[HSE06 on r2SCAN geometries] a-InGaZnO4, In atom (neighbours O at 2.12, 2.14, 2.19, 2.20, 2.22 and 2.33 Å; nearest metal In at 3.16 Å; 4.0 Å from the defect) at an O vacancy (charge +1; the missing O was bonded to 2 Ga and 1 Zn; nearest metals Ga at 1.8 Å, Ga at 1.8 Å, Zn at 2.4 Å, Ga at 3.9 Å and In at 3.9 Å) (remark: a learned potential made the glass; this form is never the stable one in HSE06): local s spin magnetization inside the PAW sphere = 0.000 electrons, n_p↑ − n_p↓ within the atomic PAW sphere = 0.000 electrons, local d spin magnetization in the PAW sphere = 0.000 electrons